Calculated properties

At the r²SCAN level, TaSr2NO3 (Cmcm) (remark: without LO-TO splitting) shows a highest optical phonon frequency at Γ of 994 cm⁻¹. At the HSE06 level, TiAl3-type Pd3Ta (+3.6% strain along the [100] axis, no transverse cell relaxation) (remark: without LO-TO splitting) shows a highest optical phonon frequency at Γ of 201 cm⁻¹. At the PET-OMat-S (machine-learned potential) level, Sr2Au3Ge (R-3m) (remark: without LO-TO splitting) shows a highest optical phonon frequency at Γ of 137 cm⁻¹. At the r²SCAN level, Ni2HfSi2 (I4/mmm) (remark: without LO-TO splitting) shows a highest optical phonon frequency at Γ of 516 cm⁻¹.